DFT results

Al2PoS4 (space group #87); TM; harmonic average of the effective mass of holes over crystal directions: 0.773 m0